We ran rev-vdW-DF2 on the splitting of adsorbed Ta(NH)F$_4$ into adsorbed Ta(NH)F$_3$ and one fluorine adatom on the nitrogen-terminated (10$\bar{1}$1) plane of epsilon-phase TaN (remark: this method puts whole depositions too far uphill) and found that its energy change of the surface reaction, each species adsorbed on its own is -1.17 eV.
We ran r2SCAN on the manganese interstitial in tetragonal rutile tin(IV) oxide (remark: a lower state may be missing) and found that its number of unpaired spins in charge state +4 is 3, its number of unpaired spins in charge state +3 is 4, its number of unpaired spins in charge state +2 is 5, its Mn site-projected magnetic moment inside the PAW augmentation sphere, defect charge +4 is 2.83 μB, its Mn site-projected magnetic moment inside the PAW augmentation sphere, defect charge +3 is 3.65 μB and its Mn site-projected magnetic moment inside the PAW augmentation sphere, defect charge +2 is 4.33 μB.
We ran DD-r2SCAN on a mercury-on-magnesium substitution in cubic magnesium monoxide in Fm$\bar{3}$m, no. 225 (in its lowest form at each charge) (remark: not checked against measurements) and found that its (+1/0) charge transition level above the VBM is 1.94 eV, its linear pressure coefficient of ε(+1/0) − E$_{VBM}$ is 10 meV/GPa and its pressure coefficient of E$_C$ − ε(+1/0) is 55 meV/GPa.
When oxygen-deficient Dy-doped rutile TiO$_2$ (2 Ti-site Dy and 1 O vacancy in 8 f.u.) (lowest arrangement found, stress-free, space group Imm2) is calculated with PBEsol (remark: not checked against measurements), the lowest zone-center optical phonon frequency of the 23-atom cell without LO-TO splitting is 31 cm⁻¹ and the frequency of the highest zone-center optical mode (23 atoms per cell, no LO/TO splitting) is 810 cm⁻¹.
We ran RPBE ΔSCF on r2SCAN+rVV10 geometries on a surface Al atom (bonded to 6 Ni and 2 Al, and to N of the adsorbate; 0.3 Å above the adsorbate-free surface's top heavy atom) beside intact adsorbed NMe3 on bare NiAl(110) surface (coverage 1.08 per nm²) (remark: its lab check passed, but had no case like this; its calibration, in a metal, may not carry over) and found that its Al 2p3/2 core-level binding energy relative to E$_F$ (calibrated against one experimental peak) is 72.77 eV.
We ran r2SCAN+rVV10 on pseudomorphic Zn on V(100) and found that its biaxial strain ε vs. bcc (100) at equal volume per atom (tensile > 0) is -2.5 %.
When gaseous Ru(OH)3 (name: trihydroxoruthenium) is calculated with PBE0-D3(BJ)//ωB97X-D3(BJ), the electronic energy of the quartet relative to the doublet is 0.37 eV.
We ran ωB97M-V//ωB97X-D3(BJ) on the gas-phase dissociative electron attachment e⁻ + LaH(vinyl)2 → La(vinyl)2 + H⁻ (remark: not checked against measurements) and found that its reaction threshold energy from thermochemistry at 0 K is 2.31 eV.
When an indium-on-germanium substitution in zinc-blende GeSi in F$\bar{4}$3m, no. 216 (ordered model, charge -1) is calculated with PBEsol, the d(In–Si) for the 4 closest Si atoms is 2.50 Å and the stretching force constant between indium and each of its 4 nearest silicon atoms is 7.4 eV/Å².
We ran DLPNO-CCSD(T)/CBS//B3LYP-D4 plus ωB97M-V/SMD solvation on the aqueous cleavage of the Si-C bond of SiF3-CH2SiH3 (a cluster model of SiC or SiCO) by HF2⁻ (3 further explicit waters, etchant at 1 mol/L, associative path) (remark: this method missed its lab check) and found that its G(reactant complex) − G(separated reactants) at 25 °C is 29.7 kJ mol⁻¹, its free energy of the Si–F bond-forming transition state TS1 relative to the isolated reactants at 25 °C is 34.5 kJ mol⁻¹, its Gibbs energy change from the separated reactants to the first intermediate (adduct) at 25 °C is 5.4 kJ mol⁻¹, its G$_{rel}$ of the second TS (H transfer and Si–F bond formation, 25 °C, zero at the isolated reactants) is 36.8 kJ mol⁻¹, its Gibbs free energy of the second intermediate (adduct) relative to the separated reactants at 25 °C is 32.0 kJ mol⁻¹ and its Gibbs energy of the third transition state relative to the separated reactants (Si-C breaks and 3 H transfers, 25 °C) is 119.0 kJ/mol.
We ran RPBE//rev-vdW-DF2 on the reaction Ti(C2H5)Cl3* → Ti(C2H4)Cl3* + H* on Al-terminated Al3Ti(110) (remark: this method puts whole depositions too far uphill) and found that its energy change of the surface reaction, each species adsorbed on its own is 0.53 eV.
We ran r2SCAN on an O atom (bonded to 2 Ga and 1 Zn; 1.80 Å from the defect) at interstitial H (charge -1; as a hydroxyl; nearest metals Zn at 2.5 Å, Zn at 2.5 Å, In at 2.6 Å, Ga at 2.7 Å and Ga at 2.9 Å) in amorphous InGaZnO4 of low density (5.53 g/cm³) (remark: not checked against measurements; a learned potential made the glass; metals trap two of the electrons, and in HSE06 such forms are almost never as stable as charge +1; without the cell's charged background, about 0.2 eV higher per unit of positive charge; with the core hole its sign may differ) and found that its initial-state O 1s core-level binding energy shift relative to the O average in the defect-free film is 0.55 eV and its initial-state ΔBE(O 1s) vs. the same atom without the defect is 0.27 eV.
When the second transition state in the aqueous oxidation of the Ge-Si bond of Ge(SiH3)2F-SiH3 (a cluster model of SiGe) by peracetic acid (3 further explicit waters, etchant at 1 mol/L, multistep oxidation; at this point: Ge-O forms, Ge-Si breaks, O-O breaks and H transfer) is calculated with B3LYP-D4/C-PCM, the length of the Ge–Si bond to the leaving group is 2.468 Å, the imaginary frequency (absolute value) is 409 cm⁻¹, the germanium–oxygen separation along the forming bond is 2.727 Å and the angle between the incoming and leaving groups at the reaction center is 40 °.
When AlN(10-10), with one F on each top Al and one H on each top N, after replacing 3.2 N per nm² by 3 F each (0.93 nm² cell) is calculated with rev-vdW-DF2//r2SCAN+rVV10 (remark: a rebuilt layer, which a real surface needn't reach), the vacuum-level shift ΔE$_{vac}$ from the unmodified surface, with the slab-interior potential as reference is 1.12 eV.
We ran rev-vdW-DF2 on the reaction Ru(acac)* + H* → Ru* + Hacac* on Ru(10-11) (Hacac: acetylacetone (enol), acac: acetylacetonate) (remark: this method missed its lab check; close to its periodic image, so may depend on the cell's size; the saddle is only one stage's, and another may be higher; DFT didn't follow the whole path) and found that its activation barrier from reactants adsorbed at infinite separation is 1.58 eV.
When the Si–O bond-breaking reaction of the H$_2$F$_3$⁻ anion with the silylated oxide or low-κ film model cluster Si(CH$_3$)$_3$-OSi(OH)$_3$ in water (3 further explicit waters, etchant at 1 mol/L, an alternative to the lowest path found, associative path) is calculated with PBE0-D3(BJ)/SMD//B3LYP-D4 (remark: this method missed its lab check), the activation free energy at 25 °C (largest rise from the reactants or any earlier minimum) is 93.8 kJ mol⁻¹.